Calculated properties

DFT-LDA predicts that MnCo4Al5 [No. 123] has a total magnetic moment per atom of 0.19 μB per atom.
r²SCAN+D3(BJ)-ATM gives In substituting for Hf in La2Hf3O9 [I23] (1 in 6) a total spin moment per cell of 1 Bohr magnetons and a maximum atom-resolved spin moment of 0.449 Bohr magnetons.
MS-B86bl gives a substitutional As impurity at the Sn site (next to 6 Nb and 6 Sn) in Nb3TiC2Sn2 [No. 156] (1 in 8) a near-Fermi-level density of states (DOS, window half-width ≈ 0.4 eV) of 0.483 states/eV per atom.
HSE06 hybrid DFT gives a Ra2MgF6(100) slab [No. 139] (6.1 Å film) a theoretical smallest valence-to-conduction band gap at the same k-point of 7.452 eV.
DFT (PBEsol) gives the (11-20) surface of WN2 [P6422] (12.6 Å film) a work function of 5.27 eV.
r2SCAN meta-GGA predicts that a neutral Sn-on-Cr antisite in Cr4SnSe8 [F-43m] (26-atom cell) has a near-Fermi-level density of states (DOS, window half-width ≈ 0.4 eV) of 0.149 states/eV per atom, an electron spin polarization in an energy window around EF of -6.32 %, a total spin moment per cell of 20.2 Bohr magnetons and a maximum atom-resolved spin moment of 3.041 Bohr magnetons.
r2SCAN meta-GGA predicts that a substitutional Fe impurity at the Cu site in a sheet of Cu2CrS4 (1 in 8) (remark: doubtful) has an a-axis length of 5.260 Å, an out-of-plane distance between the outermost atoms of 2.567 Å, an average of the 4 shortest interatomic distances from the doping site of 2.234 Å and a relative variation of the area per atom of 0.677 %.
mBEEF predicts that a LaSc2Al3(110) slab [No. 123] (12.2 Å film) (remark: doubtful: it includes the strain energy of another functional's geometry) has a surface energy γ of 1.07 J m⁻².
SevenNet-0 (machine-learned potential) predicts that OsAl2 [I4/mmm] has a volume per atom of 14.2 Å^3/atom.
r²SCAN+SOC predicts that CaAu2Ge2 [No. 139] has a near-Fermi-level density of states (DOS, window half-width ≈ 0.4 eV) of 0.300 states/eV per atom.
r2SCAN meta-GGA predicts that a neutral missing In atom (site 2 of 2) in Li2In2SiS6 [No. 9] (44-atom cell, from the pure elements) has a ΔEf of 4.63 eV.
PET-OMat-S (machine-learned potential) predicts that a neutral Zn-on-Pd antisite in Ti2PdCu2Zn2 [R-3m] (28-atom cell, from the pure elements) has a ΔEf of 0.69 eV.
r2SCAN meta-GGA predicts that a LaY4Al2(10-11) slab [No. 166] (13.5 Å film) has a mean nearest-neighbour (NN) spacing of 3.130 Å, a vertical distance between the film's topmost and bottommost nuclei of 11.78 Å and a shortest interatomic distance d_min of 3.013 Å.
HSEsol gives a RhPt2Zn(100) slab [No. 139] (3.8 Å film) (remark: doubtful) a work function of 5.21 eV.
r²SCAN+D3(BJ) gives TiSn3SSe7 [No. 6] a theoretical electronic gap between occupied and empty levels of 0.000 eV.
r2SCAN meta-GGA gives Nb2W3MoC6 [No. 25] an E_f of -0.22 eV per atom.
r²SCAN+rVV10 gives Ni8Au [I4/mmm] (remark: doubtful: it includes the strain energy of another functional's geometry) an E_f of 0.06 eV per atom.
DFT (PBEsol) gives the (110) surface of Y4HfN5 [I4/m] (21.3 Å film) a work function of 1.52 eV.
PET-OMAD-S (machine-learned potential) gives YZr4N4 [No. 87] an E_f of -1.79 eV per atom.
SOGGA predicts that PbMn2Cl6 [P-31m] (remark: doubtful) has a directional harmonic mean hole mass ⟨1/mh*⟩⁻¹ of 1.301 m_0.
HSE06 hybrid DFT gives KFeAgF6 [C2] an a-axis length of 5.815 Å, a b-axis lattice constant of 9.568 Å and a lattice parameter c of 5.540 Å.
r2SCAN meta-GGA gives a substitutional Cd impurity at the Ta site in TaIrSi [No. 62] (1 in 8) an a-axis length of 6.399 Å, a b-axis lattice constant of 3.830 Å, a lattice parameter c of 7.268 Å, an average of the 15 shortest interatomic distances from the doping site of 2.986 Å and a relative variation of the volume per atom of 1.189 %.
PET-OMat-S (machine-learned potential) predicts that PbCdSTe [R3m] has a c44 of 14.73 GPa, a Poisson's ratio (Voigt–Reuss–Hill average) of 0.355, a longitudinal sound velocity vl (polycrystalline) of 3.071 km s⁻¹, a transverse sound velocity vt of the polycrystalline aggregate of 1.456 km s⁻¹ and a Debye temperature (elastic) of 161.2 K.
PET-OMAD-S (machine-learned potential) predicts that a PbSnS2(010) slab [No. 59] (8.8 Å film) has a surface energy γ of 0.29 J m⁻².